B-Nb2O5 in C2/c, N on O's site, on the 8f site with 2 Nb neighbours at a mean 1.94 Å / r²SCAN (remark: this charge state isn't settled) / local moment on the N atom (charge +2, in its PAW sphere): 0.40 μB